Computed values

CuK₅O₂Se in P4/mmm, No. 123 / HSEsol / calculated band gap: 2.62 eV
MnAl31O47F in P1 / r2SCAN / energy above competing phases: 119 meV/atom
TiO₄C in P2₁2₁2₁, No. 19 / HSE06 / calculated least direct gap: 4.36 eV
Mg₆Th₄Na₂CsP₆N₄F in I4/mmm, No. 139 / r2SCAN / bulk modulus: 62 GPa
Ca4PrTb3Al4Te16 in P-1 / r2SCAN+rVV10 (remark: 4f levels left out) / calculated band gap: 1.68 eV
Ta₁₅AuAg₁₆O₄₈ in R-3, No. 148 / r2SCANh / formation energy: -2.09 eV/atom
YNi4Si in Cmmm, (041) surface, no spin / r2SCAN / surface energy: 1.99 J/m2
Sc₂SrS₄ in Pnma, No. 62 / HSE06 / calculated band gap: 2.29 eV